Within scalar-relativistic MP2, an isolated pair of neutral B and Xe atoms (lowest electronic state found, relative to the separate atoms) (remark: not checked against measurements) is found to have an interatomic potential at 1.2 Å of 31.35 eV, an interatomic potential at 1.3 Å of 21.16 eV, an interatomic potential at 1.4 Å of 14.31 eV, an interatomic potential at 1.5 Å of 9.748 eV, an interatomic potential at 1.6 Å of 6.712 eV and an interatomic potential at 1.8 Å of 3.318 eV.
Co(iPr-amd) adsorbed on Si-terminated CoSi2(111) (iPr-amd: N,N'-diisopropylacetamidinate) was studied in optB88-vdW//rev-vdW-DF2 (remark: the same calculation in rev-vdW-DF2 missed its lab check), where its ΔE_f [Co(s), CH4(g), NH3(g), H2(g) reference] equals 4.48 eV.
the Si vacancy defect on the CuAl2-type Ta2Si(110) surface terminated by both Si and Ta atoms (lowest-energy termination, no surface reconstruction) was studied in DFT-r2SCAN (remark: not checked against measurements; its lowest form is Ta vacancy plus Ta on Si's site; this ideal face wouldn't be stable in equilibrium), where its E_f,eff (300 °C, stoichiometric bulk reference) equals 1.44 eV.
Within r²SCAN+rVV10 on r²SCAN geometries, amorphous SiO2 with one added Be atom (defect charge +2, E_F at mid-gap, mean over cells (lowest-energy site in each)) (remark: not checked against measurements; a learned potential made the glass) is found to have a solution energy referenced to bulk Be of 0.94 eV and a solution energy relative to a free Be atom of -2.94 eV.